r2SCAN predicts that an O atom (of a hydroxyl; neighbours Zn at 2.05 Å (which has 4 O), In at 2.14 Å (5 O); H at 0.965 Å; 0.97 Å from the defect) at interstitial H (charge -1; as a hydroxyl; nearest metals Zn at 2.7 Å, In at 2.7 Å, Zn at 2.8 Å, Zn at 3.1 Å and Zn at 3.1 Å) in a-In-Zn-O (cation ratio In:Zn = 1:2) (remark: such values missed their lab check; a learned potential made the glass; it may ionize in a larger cell; metals trap two of the electrons, and in HSE06 such forms are almost never as stable as charge +1; includes a lasting rearrangement of the glass) has a ¹⁷O C_Q of -6.97 MHz and an EFG asymmetry parameter η of 0.85.